First-principles data

With HSE06-D3(BJ)//r2SCAN+rVV10, we obtain for the etch step F2(g) → F (on a further Ge) + F (on the site's neighbour H), with the surface's Ge-H (the named bond) parted, which frees HF (the first reaction of F2 near the Ge-H end group's bond of (*Ge)2(*GeH)GeH) on Ge(100)-(2×1), with one H on each dimer atom (1.28 nm² cell) (remark: its k-points omit Γ, so the gap may be too wide) a computed gap of the thin slab with its surface states (before the step) of 1.74 eV, a highest occupied level of the slab (before the step, relative to vacuum) of -5.11 eV, a lowest unoccupied level of the slab (before the step, relative to vacuum) of -3.36 eV and a computed gap of the thin slab with its surface states (with the products adsorbed) of 1.06 eV.

With HSE06-D3(BJ)//r2SCAN+rVV10, we obtain for the reaction O-H* + MoO2Cl2 → O-MoO2Cl* + HCl (first ligand exchange) on hydroxylated monoclinic ZrO2(-111), with 2.3 terminal OH, 2.3 bridging OH and 2.3 H2O per nm² (1.33 nm² cell) (remark: other bonds change too) a computed gap of the thin slab with its surface states (after the step, with any gaseous product gone) of 3.91 eV, a highest occupied level of the slab (after the step, with any gaseous product gone, relative to vacuum) of -7.77 eV and a lowest unoccupied level of the slab (after the step, with any gaseous product gone, relative to vacuum) of -3.86 eV.

Calculations on the etch step (*N)2SiF2 + HF(g) + NH3(g) → (*N)SiF3 + *NH + NH3(g) (HF breaking the Si-N back bond, with NH3 as the proton's relay; once the site has reacted with 1 HF; the site also has a dative bond to *NH2) on β-Si3N4(0001) with 6.0 F and 6.0 NH per nm² (1.50 nm² cell) with HSE06-D3(BJ)//r2SCAN+rVV10 (remark: one edge is a state of the slab's back; other bonds change too) yield a computed gap of the thin slab with its surface states (after the step, with any gaseous product gone) of 5.02 eV, a highest occupied level of the slab (after the step, with any gaseous product gone, relative to vacuum) of -7.11 eV and a lowest unoccupied level of the slab (after the step, with any gaseous product gone, relative to vacuum) of -2.09 eV.

With HSE06-D3(BJ)//r2SCAN+rVV10, we obtain for the etch step (*Si)2(*SiCl)SiCl → the surface without it + SiCl2(g) (SiCl2 leaving, with its neighbour's Cl; doped with As; As in place of a subsurface Si, two bonds from the site) on Cl-terminated Si(100)-(2×1) (one Cl per dimer atom) (1.18 nm² cell) (remark: a state is metallic, and so sensitive to the k-mesh; its electronic state is in doubt; its k-points omit Γ, so the gap may be too wide) a computed gap of the thin slab with its surface states (before the step) of 0.00 eV.

Calculations on the etch step (*Ge)(*Si)GeF2 + HF(g) → (*Si)GeF3 + *GeH (HF breaking the Ge-Ge back bond; once the site has reacted with 1 HF) on (100)-oriented Si0.5Ge0.5 with a 2×1 surface whose dimer atoms each carry one H (at the Ge that starts bonded to F at 1.75, F at 1.77, Si at 2.39 and Ge at 2.43 Å, whose 2.43 Å bond breaks, 1.22 nm² cell) with HSE06-D3(BJ)//r2SCAN+rVV10 (remark: its k-points omit Γ, so the gap may be too wide; one random arrangement of the alloy) yield a computed gap of the thin slab with its surface states (before the step) of 2.13 eV, a highest occupied level of the slab (before the step, relative to vacuum) of -5.64 eV, a lowest unoccupied level of the slab (before the step, relative to vacuum) of -3.52 eV, a computed gap of the thin slab with its surface states (at the transition state) of 1.81 eV and a computed gap of the thin slab with its surface states (with the products adsorbed) of 2.22 eV.

Calculations on the etch step (*N)(*O)2SiF + HCl(g) → (*O)2SiClF···*NH (HCl adding across the Si-N back bond) on amorphous Si2N2O with surface concentrations [NH2] = 1.7 nm⁻², [OH] = 3.4 nm⁻² and [NH] = 3.4 nm⁻² (at the Si that starts bonded to F at 1.59, O at 1.62, O at 1.62 and N at 1.70 Å, 1.18 nm² cell) with HSE06-D3(BJ)//r2SCAN+rVV10 (remark: one patch of a glass that a learned potential made; one site of one small amorphous model; the surface is metastable, as it has a lower form) yield a computed gap of the thin slab with its surface states (before the step) of 5.27 eV, a highest occupied level of the slab (before the step, relative to vacuum) of -6.69 eV and a lowest unoccupied level of the slab (before the step, relative to vacuum) of -1.42 eV.

Calculations on the etch step (*O)SiF2(CH3) + H2O(g) → *OH + SiF2(CH3)(OH)(g) (H2O breaking the last Si-O back bond) on low-cristobalite SiO2(101) carrying 4.9 single silanol (≡Si–OH) sites per nm² (1.63 nm² cell) with HSE06-D3(BJ)//r2SCAN+rVV10 yield a computed gap of the thin slab with its surface states (before the step) of 7.76 eV, a highest occupied level of the slab (before the step, relative to vacuum) of -9.04 eV, a lowest unoccupied level of the slab (before the step, relative to vacuum) of -1.28 eV, a computed gap of the thin slab with its surface states (at the transition state) of 7.26 eV, a computed gap of the thin slab with its surface states (after the step, with any gaseous product gone) of 7.76 eV and a highest occupied level of the slab (after the step, with any gaseous product gone, relative to vacuum) of -9.22 eV.

Calculations on the reaction Si2H6(g) → SiH3* + SiH3* (dissociative adsorption; SiH3 goes to the Si atom and SiH3 to the C atom) at two bonded surface atoms (bare Si and bare C) on 4H-SiC(11-20) passivated with hydrogen except at the sites involved (1.07 nm² cell) with HSE06-D3(BJ)//r2SCAN+rVV10 (remark: its k-points omit Γ, so the gap may be too wide) yield a computed gap of the thin slab with its surface states (before the step) of 2.69 eV, a highest occupied level of the slab (before the step, relative to vacuum) of -5.43 eV, a lowest unoccupied level of the slab (before the step, relative to vacuum) of -2.74 eV, a computed gap of the thin slab with its surface states (after the step, with any gaseous product gone) of 4.51 eV, a highest occupied level of the slab (after the step, with any gaseous product gone, relative to vacuum) of -6.23 eV and a lowest unoccupied level of the slab (after the step, with any gaseous product gone, relative to vacuum) of -1.72 eV.

With HSE06-D3(BJ)//r2SCAN+rVV10, we obtain for the reaction O-H* + ZnMe2 → O-ZnMe* + CH4 (first ligand exchange) on hydroxylated α-Al2O3(0001) (15.3 bridging OH nm⁻²) (1.37 nm² cell) a computed gap of the thin slab with its surface states (before the step) of 5.65 eV, a highest occupied level of the slab (before the step, relative to vacuum) of -6.33 eV, a lowest unoccupied level of the slab (before the step, relative to vacuum) of -0.68 eV, a computed gap of the thin slab with its surface states (at the transition state) of 4.80 eV, a computed gap of the thin slab with its surface states (after the step, with any gaseous product gone) of 5.54 eV and a highest occupied level of the slab (after the step, with any gaseous product gone, relative to vacuum) of -6.54 eV.

With HSE06-D3(BJ)//r2SCAN+rVV10, we obtain for a neutral P atom on Si's site in clean Si(001)-2×1, strained by +1.5% in its plane (2.44 nm² cell) (remark: its electronic state is in doubt; its k-points omit Γ, so the gap may be too wide; the reference's carrier lies at the surface, so it depends on that one's depth) a computed gap of the thin slab with its surface states (with P in the second atomic layer) of 0.37 eV, a highest occupied level of the slab (with P in the second atomic layer, relative to vacuum) of -5.03 eV, a lowest unoccupied level of the slab (with P in the second atomic layer, relative to vacuum) of -4.66 eV, a computed gap of the thin slab with its surface states (with P in the third atomic layer (under a dimer row)) of 0.33 eV, a highest occupied level of the slab (with P in the third atomic layer (under a dimer row), relative to vacuum) of -4.98 eV and a lowest unoccupied level of the slab (with P in the third atomic layer (under a dimer row), relative to vacuum) of -4.65 eV.

With HSE06-D3(BJ)//r2SCAN+rVV10, we obtain for the etch step Br2(g) → 2 Br (each on 1 Cu), with the surface's Cu-Cu formed, and Cu-Cu and Cu-Cu parted (Br2 breaking its Br-Br bond) on bare (111) surface of Cu2O (1.24 nm² cell) (remark: its electronic state is in doubt; the surface is metastable, as it has a lower form) a computed gap of the thin slab with its surface states (with the products adsorbed) of 0.67 eV.

Calculations on the reaction SiH2Cl2(g) + NH2* → NH(SiH2Cl)* + HCl(g) (exchange with a surface group; the molecule's Si atom gives one of its own H atoms to the leaving group, and takes the surface's) at a surface Al atom on otherwise H-covered AlN(0001) (H on three top atoms in four, a neighbouring Al bears H, 1.00 nm² cell) with HSE06-D3(BJ)//r2SCAN+rVV10 (remark: its k-points omit Γ, so the gap may be too wide; the surface rearranged as it relaxed) yield a computed gap of the thin slab with its surface states (before the step) of 5.01 eV, a highest occupied level of the slab (before the step, relative to vacuum) of -8.07 eV, a lowest unoccupied level of the slab (before the step, relative to vacuum) of -3.06 eV, a computed gap of the thin slab with its surface states (after the step, with any gaseous product gone) of 4.81 eV, a highest occupied level of the slab (after the step, with any gaseous product gone, relative to vacuum) of -7.58 eV and a lowest unoccupied level of the slab (after the step, with any gaseous product gone, relative to vacuum) of -2.77 eV.